With HSE06 on r2SCAN+rVV10 geometries, we obtain for P21/c-phase Hf₀.₅Zr₀.₅O₂ with 3.12% of the cation sites taken by Y and 1.56% of the anion sites taken by F (zero pressure, one Zr₁₆Hf₁₅YO₆₃F SQS) (remark: not checked against measurements) an E_HOMO − E_HOMO(polar Pca2_1 phase), anion-aligned of 0.01 eV and a CBM position referenced to the CBM of the polar Pca21 phase, using anion alignment of -0.27 eV.

With HSE06 on r2SCAN+rVV10 geometries, we obtain for antipolar orthorhombic ZrO₂ (Pbca) with 3.12 cat.% La, 3.12 cat.% Sc and charge-compensating oxygen vacancies (1.56% of O sites) (zero pressure, one Zr₃₀LaScO₆₃ SQS) (remark: not checked against measurements) an E_HOMO − E_HOMO(polar Pca2_1 phase), anion-aligned of -0.08 eV and a CBM position referenced to the CBM of the polar Pca21 phase, using anion alignment of 0.10 eV.

With HSE06 on r2SCAN+rVV10 geometries, we obtain for tetragonal (P42/nmc) HfO2 with Eu on 12.5% of the cation sites and compensating vacancies on 3.12% of the O sites (stress-free, one quasi-random Hf28Eu4O62 cell) (remark: not checked against measurements; the tetragonal cell is distorted, and is tetragonal only on average; 4f levels left out) an E_HOMO − E_HOMO(polar Pca2_1 phase), anion-aligned of 0.08 eV and a CBM position referenced to the CBM of the polar Pca21 phase, using anion alignment of 0.64 eV.

With HSE06 on r2SCAN+rVV10 geometries, we obtain for monoclinic (P21/c) Hf0.5Zr0.5O2 with Ge on 6.25% of the cation sites and Ce on 6.25% of the cation sites (stress-free, one quasi-random Hf14Zr14Ge2Ce2O64 cell) (remark: not checked against measurements) an E_HOMO − E_HOMO(polar Pca2_1 phase), anion-aligned of -0.05 eV and a CBM position referenced to the CBM of the polar Pca21 phase, using anion alignment of 0.21 eV.

With HSE06 on r2SCAN+rVV10 geometries, we obtain for cation-anion co-doped ZrO₂ (La on 3.12% of metal sites, Cl on 1.56% of anion sites) in the antipolar orthorhombic Pbca phase (zero pressure, one Zr₃₁LaO₆₃Cl SQS) (remark: not checked against measurements) an E_HOMO − E_HOMO(polar Pca2_1 phase), anion-aligned of -0.09 eV and a CBM position referenced to the CBM of the polar Pca21 phase, using anion alignment of -0.11 eV.